First-principles data

compound & symmetry & system & functional & magnetic moment [μ_B/atom] \\
\hline
Ni$_2$Cu & P$\bar{3}$m1 & +0.75% biaxial strain in the (0001) plane & revTPSS & 0.3 \\